Q: What does LDA give for Sr4MgZnSb4 (space group Cm) (remark: doubtful: it includes the strain energy of another functional's geometry)?
A: The E_mix (ref. Sr2MgSb2 and Sr2ZnSb2, both Cmc21) is 4.183 meV per atom.